Q: What does r²SCAN give for Dy2Cr2C3 (space group C2/m)?
A: The energy of formation is -0.37 eV/atom.

Q: What does r²SCAN give for ZrGe2O6 (space group P-31m, No. 162)?
A: The energy of formation is -2.44 eV/atom.

Q: What does r2SCAN+U give for monoclinic Li2Fe(SO4)2?
A: The energy of formation is -1.90 eV/atom.

Task: estimate the r²SCAN result for Ba2BiScO6 (space group Fm-3m, No. 225).
Answer: energy of formation -2.68 eV/atom

Q: What does r²SCAN give for Sr2Ag(PO4)2 (space group C2/m)?
A: The energy of formation is -2.58 eV/atom.

Q: What does r²SCAN give for Lu2CdS4 thiospinel?
A: The energy of formation is -1.92 eV/atom.

Task: estimate the r²SCAN result for Rb3GaO3 (space group C2/m, No. 12).
Answer: energy of formation -1.72 eV/atom

Task: estimate the r²SCAN result for HfO(SO4) (space group Pnma).
Answer: energy of formation -2.42 eV/atom

Task: estimate the r²SCAN result for Li2CeP2 (space group P-3m1, No. 164).
Answer: energy of formation -1.15 eV/atom

Task: estimate the r²SCAN result for BaY2F8 (space group C2/m).
Answer: energy of formation -4.43 eV/atom

Q: What does r²SCAN give for scheelite-type sodium pertechnetate?
A: The energy of formation is -1.78 eV/atom.

Q: What does r²SCAN give for Li5NbO5 (space group C2/c, No. 15)?
A: The energy of formation is -2.43 eV/atom.

Task: estimate the r²SCAN result for zirconium pyrophosphate (space group Pnnm, No. 58).
Answer: energy of formation -2.84 eV/atom

Q: What does r²SCAN give for KBBF (space group R32, No. 155)?
A: The energy of formation is -3.04 eV/atom.

Q: What does r2SCAN+rVV10 give for InTeS (space group P21/c, No. 14)?
A: The energy of formation is -0.49 eV/atom.

Task: estimate the r²SCAN result for Sr6TiO8 (space group Fm-3m, No. 225).
Answer: energy of formation -3.07 eV/atom

Task: estimate the r²SCAN result for Ag3CrO4F (space group P-43m, No. 215).
Answer: energy of formation -1.16 eV/atom

Q: What does r²SCAN give for olivine-type NaTmGeO4?
A: The energy of formation is -2.73 eV/atom.

Task: estimate the r²SCAN result for Cu2GaAlS4 (space group I-42m, No. 121).
Answer: energy of formation -0.83 eV/atom

Q: What does r2SCAN+rVV10 give for Pb5I2F8 (space group R3m, No. 160)?
A: The energy of formation is -2.19 eV/atom.

Task: estimate the r²SCAN result for Lu2MgS4 (space group Fd-3m).
Answer: energy of formation -2.15 eV/atom

Task: estimate the r²SCAN result for K2Pb2Ge2O7 (space group P-3, No. 147).
Answer: energy of formation -1.76 eV/atom

Task: estimate the r²SCAN result for Lu3IrO7 (space group P21/m, No. 11).
Answer: energy of formation -2.89 eV/atom

Q: What does r²SCAN give for Sc2SiO5 (space group I41/amd)?
A: The energy of formation is -3.51 eV/atom.